DFT results

## an extra Cl atom in amorphous W2N, in one cell, at the highest saddle of the easiest endless path, with nearby atoms W 2.40, W 2.47, W 2.49, N 2.57, W 2.57, N 2.62, N 2.66, W 2.71, W 2.95 Å away
r²SCAN results
remark: a learned potential made the glass; no mode is imaginary here, as the unstable one also moves the host
vibrational frequency ν_min of Cl (lowest of 3 modes, fixed host): 194 1/cm
frequency of the second-lowest of the three chlorine vibrational modes with the host held fixed: 297 1/cm
wavenumber of the highest of three localised chlorine modes in a rigid host: 365 1/cm